| Compound | Space group | Case | Theory | Compression modulus [GPa] |
|---|---|---|---|---|
| Pt2Ga | Pnma, orthorhombic | - | DFT (PBE) | 196 |
| CaZnOSe | P6_3mc, hexagonal | - | r2SCAN meta-GGA | 69 |
| UO2Cl2 | Pnma | - | r2SCAN+rVV10 | 33 |
| CsRb2Bi | Fm-3m, cubic | - | r2SCAN+rVV10 | 13 |
| LiZr2Sb3 | P-4m2, tetragonal | - | r2SCAN meta-GGA | 81 |
| beta-dipotassium ditelluride | P6_3/mmc, hexagonal | - | r2SCAN+rVV10 | 15 |
| MoRuGe | Pnma | - | r2SCAN meta-GGA | 223 |
| TlAlAs2O6 | P-3 | - | r2SCAN+rVV10 | 48 |
| LaAuZn | Pnma, orthorhombic | - | r2SCAN meta-GGA | 67 |
| LuScAs2 | R-3m | - | r2SCAN meta-GGA | 89 |
| Ti7In2B10 | P-6m2, hexagonal | - | DFT (PBE) | 183 |
| Cs6GaBi3 | P2_1/m, monoclinic | - | r2SCAN+rVV10 | 13 |
| LiW6Ge | Pm-3 | - | r2SCAN meta-GGA | 258 |
| HfNi2Zn | Fm-3m | - | r2SCAN meta-GGA | 170 |
| Ru2NbAl | Fm-3m, cubic | - | r2SCAN meta-GGA | 248 |
| YbLuCd2 | Fm-3m, cubic | - | r2SCAN meta-GGA | 56 |
| Th6InAl | Fm-3m, cubic | - | r2SCAN meta-GGA | 66 |
| Mn3FeO7(OH) | Pm, monoclinic | - | r2SCAN meta-GGA | 208 |
| Hf3Ru2Pt7 | P4/mmm, tetragonal | - | r2SCAN meta-GGA | 252 |
| TlAg2CuTe2 | C2/m | - | r2SCAN+rVV10 | 37 |
| L21 Ru2TiSi | - | - | r2SCAN meta-GGA | 266 |
| cubic dicopper sulfide | - | no spin | r2SCAN meta-GGA | 108 |
| Pt4Sn6Bi3Sb3 | R3, rhombohedral | - | r2SCAN meta-GGA | 84 |
| Li2MgF4 | I4/mmm, tetragonal | - | r2SCAN meta-GGA | 69 |